wollastonite (calcium metasilicate) (P-1, no. 2)
functional: DFT-r2SCAN
conduction-band density-of-states effective mass: 0.50 m_0
effective density of states in the conduction band at 300 K: 8.9e+18 cm⁻³
spacing of the two lowest CBs: 1.47 eV
effective hole mass: 11 m_0
density-of-states mass m_d* for holes: 9.3 m_0
hole effective density of states (Nv) at 300 K: 7.1e+20 cm⁻³

Ac2PuO6 (Pnnm, no. 58)
functional: DFT-r2SCAN
conduction-band density-of-states effective mass: 6.2 m_0
effective density of states in the conduction band at 300 K: 3.9e+20 cm⁻³
separation between the lowest conduction band and the next one of the same spin: 0.00 eV
energy separation to the opposite-spin conduction band minimum: 0.68 eV
effective hole mass: 5.8 m_0
density-of-states mass m_d* for holes: 6.4 m_0

Rb3NiO2 (P4_2/mnm, no. 136)
functional: r²SCAN+rVV10
conduction-band density-of-states effective mass: 3.3 m_0
effective density of states in the conduction band at 300 K: 1.5e+20 cm⁻³
separation between the lowest conduction band and the next one of the same spin: 0.00 eV
energy separation to the opposite-spin conduction band minimum: 0.47 eV
effective hole mass: 18 m_0
density-of-states mass m_d* for holes: 8.7 m_0

NiTeO4 (Imma, no. 74)
functional: r²SCAN+U
conduction-band density-of-states effective mass: 0.59 m_0
effective density of states in the conduction band at 300 K: 1.1e+19 cm⁻³
separation between the lowest conduction band and the next one of the same spin: 0.91 eV
effective hole mass: 3.2 m_0
density-of-states mass m_d* for holes: 8.3 m_0
hole effective density of states (Nv) at 300 K: 6e+20 cm⁻³